First-principles data

crystal; case; functional; work function [eV]
eta-carbide-type Cu2Ti4O; (110) slab, Cu-terminated, with 2 Ti beneath; DFT-r2SCAN; 3.88